First-principles data

* La₃Cu₃Ga₈ (Immm): DFT-r2SCAN 4s-projected electron count per Ga site in the occupied bands 1.1, mean energy of the filled gallium 4s states measured from the Fermi level -6.73 eV, 4p-projected electron count per Ga site in the occupied bands 2.1, mean energy of the filled gallium 4p states measured from the Fermi level -3.13 eV
* La2RuZn (P21/m): DFT-r2SCAN 5d-projected electron count per La site in the occupied bands 2.3, mean energy of the filled lanthanum 5d states measured from the Fermi level -1.73 eV, 4f-projected electron count per La site in the occupied bands 0.2, mean energy of the filled lanthanum 4f states measured from the Fermi level -1.42 eV, 4d-projected electron count per Ru site in the occupied bands 7.5, mean energy of the filled ruthenium 4d states measured from the Fermi level -1.78 eV
* BaSrOTe (Cmcm): r²SCAN+rVV10 5p-projected electron count per Ba site in the occupied bands 5.9, centroid of the occupied Ba 5p PDOS (E_VBM = 0) -12.00 eV, 2p-projected electron count per O site in the occupied bands 5.4, centroid of the occupied O 2p PDOS (E_VBM = 0) -1.40 eV, 5s-projected electron count per Te site in the occupied bands 1.8, centroid of the occupied Te 5s PDOS (E_VBM = 0) -9.66 eV
* Sr₂PdAu₃Sn₄ (P4̄m2): DFT-r2SCAN 4d-projected electron count per Pd site in the occupied bands 9.4, mean energy of the filled palladium 4d states measured from the Fermi level -2.99 eV, 5d-projected electron count per Au site in the occupied bands 9.7, mean energy of the filled gold 5d states measured from the Fermi level -5.11 eV, 5s-projected electron count per Sn site in the occupied bands 1.6, mean energy of the filled tin 5s states measured from the Fermi level -7.44 eV
* Y₂Ag₂Se₃S (Cm): DFT-r2SCAN 4d-projected electron count per Ag site in the occupied bands 9.8, centroid of the occupied Ag 4d PDOS (E_VBM = 0) -3.76 eV, 4d-projected electron count per Y site in the occupied bands 1.8, 4p-projected electron count per Se site in the occupied bands 4.8, centroid of the occupied Se 4p PDOS (E_VBM = 0) -2.74 eV, 3p-projected electron count per S site in the occupied bands 4.8
* Sr2CaNpO6 (P21/c): r²SCAN+U 6d-projected electron count per Np site in the occupied bands 1.7, centroid of the occupied Np 6d PDOS (E_VBM = 0) -2.84 eV, 5f-projected electron count per Np site in the occupied bands 3.6, centroid of the occupied Np 5f PDOS (E_VBM = 0) -1.12 eV, 2p-projected electron count per O site in the occupied bands 4.9, centroid of the occupied O 2p PDOS (E_VBM = 0) -1.65 eV
* ZrTiIn₂ (P4/mmm): DFT-r2SCAN 5p-projected electron count per In site in the occupied bands 2.3, mean energy of the filled indium 5p states measured from the Fermi level -3.08 eV
* MnFeRuGa (Cm): DFT-r2SCAN 4s-projected electron count per Ga site in the occupied bands 1.2, mean energy of the filled gallium 4s states measured from the Fermi level -7.43 eV, 4p-projected electron count per Ga site in the occupied bands 2.6, mean energy of the filled gallium 4p states measured from the Fermi level -3.69 eV